DFT results

Calculations on random substitution of silicon by chlorine in NiSi [Pnma] (12.0 defects per 100 lattice sites, i.e. 24% of the Si sublattice) with GGA-PBEsol (remark: a cell changed shape, which a film might not allow) yield a typical dNN(Cl–Cl) of 3.10 Å, a typical distance d(Cl–Si) to the closest Si atom of 2.98 Å, a typical distance d(Cl–Ni) to the closest Ni atom of 2.24 Å, a typical dNN(Si–Si) of 2.64 Å, a typical distance d(Si–Ni) to the closest Ni atom of 2.25 Å and a typical dNN(Ni–Ni) of 2.58 Å.